{"formula": "cubic Ge6Os7Yb4", "sg": "Im-3m", "case": "recoil-free γ-ray resonance absorption by osmium-189", "xc": "DFT-r2SCAN", "average isomer shift relative to a ¹⁸⁹Ir source [mm/s]": -0.04}
{"formula": "trigonal Be8Os3Ta", "sg": "P3m1", "case": "recoil-free γ-ray resonance absorption by osmium-189", "xc": "DFT-r2SCAN", "average isomer shift relative to a ¹⁸⁹Ir source [mm/s]": -0.07}
{"formula": "orthorhombic Os3Sc2Si3Zr", "sg": "Amm2", "case": "recoil-free γ-ray resonance absorption by osmium-189", "xc": "DFT-r2SCAN", "average isomer shift relative to a ¹⁸⁹Ir source [mm/s]": -0.01}